Calculations on monoclinic Ac2 Ce1 Te6 Tl3 [C2/m] with r²SCAN+rVV10 yield a Tl 6s PDOS per atom integrated over occupied states of 1.9, a band center ε_6s − E_VBM of occupied Tl states of -4.84 eV, a Tl 6p PDOS per atom integrated over occupied states of 1.0, a Ce 5d PDOS per atom integrated over occupied states of 1.8, a Ce 4f PDOS per atom integrated over occupied states of 1.2 and a band center ε_4f − E_VBM of occupied Ce states of -0.13 eV.